- LiBaBi2Br in P4/nmm: r2SCAN+rVV10 formation energy from the elements -1.17 eV per atom
- orthorhombic lithium indium disulfide (LiInS2) in Cmmm: Pollmann-Büttner model on r2SCAN, with the ions' screening phonon-screened direct-exciton binding energy Eb 0.0858 eV, direct-exciton radius r_exc including lattice polarization 12.5 Å
- rhombohedral La2NO in R-3m: DFT-r2SCAN resistivity ρ at 300 K 18.8 μΩ cm
- calcium metaborate-I: HSE06, of the electrons alone, at long wavelengths optical birefringence 0.128, refractive index 1.616
- orthorhombic B2N3Sc3 in Cmmm: DFT-r2SCAN magnetic moment per atom 0.00 μ_B/atom
- tetragonal CoIn5Th in P4/mmm: DFT-r2SCAN magnetic moment per atom 0.00 μ_B/atom
- rhombohedral ordered Mg0.8Hg0.2O in R-3m, temperature: 300: DFT-PBEsol lattice thermal conductivity along the most conductive direction at 300 K from the Boltzmann transport equation with PBEsol 18.87 W m-1 K-1, average lattice thermal conductivity of the isotopically pure crystal at 300 K (BTE, PBEsol) 15.49 W m-1 K-1, four-phonon scattering fraction for heat-carrying phonons at 300 K (BTE, PBEsol) 10 %, phonon mean free path at 50% cumulative lattice thermal conductivity at 300 K (BTE, PBEsol) 20.2 nm
- orthorhombic Pd3Rb2Te4 in Fddd: DFT-HSE06 theoretical minimum vertical gap between the valence and conduction bands 1.22 eV
- half-Heusler AlLiSi: DFT-r2SCAN magnetic moment per atom 0.00 μ_B/atom
- CuTlSi2P4 in I-4: DFT-HSE06 formation energy from the elements -0.17 eV per atom
- tetragonal BiF6LiRb2 in P4/mmm: DFT-HSE06 theoretical minimum vertical gap between the valence and conduction bands 5.85 eV, ρ_calc 4.89 g cm⁻³, energy above the convex hull of competing phases 97 meV atom⁻¹
- BaPd2As4 in I4/mmm: the learned potential PET-MAD, at its own relaxed structure and not DFT's volume V after geometry optimisation with a machine-learned force field 23.74 Å^3/atom, formation energy from a machine learning potential at its own optimized geometries -0.561 eV per atom, ΔE_MLIP vs. competing phases (all phases MLIP-relaxed) 121 meV atom⁻¹